Computed values

Compound, Space group, Method, Computed band gap E_g [eV]
Sr4Sn5Si2, P2/m, DFT (r2SCAN), 0.00
Ca2AlTaO6, I4/m, hybrid DFT (HSE06), 5.61